Calculated properties

DFT-r2SCAN gives tetragonal AgPS4Zn (No. 82) a hole mass (harmonic mean over directions) of 0.818 m_e.
WC gives In5NP3As (R3m) (remark: doubtful: it includes the strain energy of another functional's geometry) a formation energy of -0.07 eV per atom.
EAM (force field) gives the (100) surface of W3Mo (P4/nmm) (6.3 Å film) a surface energy of 2.86 J/m².
DFT-HSE06 predicts that a neutral phosphorus vacancy (V_{P}) (next to 2 Al and 2 In) in triclinic Al3In3P2Sb4 (No. 1) (24-atom supercell) has a calculated gap between filled and empty levels of 0.000 eV.
MS-B86bl gives trigonal Ga2Y3Zn (No. 164) a density of states within about 0.4 eV of the Fermi level of 0.554 states/eV per atom.
DFT-PBEsol predicts that the (110) surface of Pb2CdSeTe2 (C2/m) (8.3 Å film) has an electron affinity of 3.64 eV.
r²SCAN+rVV10 predicts that epsilon-FeSi-type nickel monosilicide has a density of states within about 0.2 eV of the Fermi level of 0.311 states/eV per atom.
DFT-HSE06 predicts that a (10-11) film of Mg8Ag6Sn (about 13 Å thick (on the ordered crystal's own axes)) has a density of states within about 0.2 eV of the Fermi level of 0.351 states/eV per atom.
SOGGA predicts that neutral arsenic on the phosphorus site (As_{P}) (site 4 of 6) in orthorhombic AlAsGa3P3 (No. 25) (32-site supercell, all Δμ = 0 relative to the elemental phases) (remark: doubtful: it includes the strain energy of another functional's geometry) has a formation energy of 0.22 eV.
optPBE-vdW predicts that V substituting for Hf (site 2 of 2) in Hf2ZrTi3N6 (P3m1) (1 in 8) (remark: doubtful: it includes the strain energy of another functional's geometry) has a substitution energy of 1.52 eV.
BEEF-vdW predicts that orthorhombic NbTi5 (No. 38) has a density of states within about 0.2 eV of the Fermi level of 1.354 states/eV per atom.
GAM gives monoclinic MnPd10 (001) (No. 12) (5.9 Å thick film) (remark: doubtful) a work function of 4.74 eV.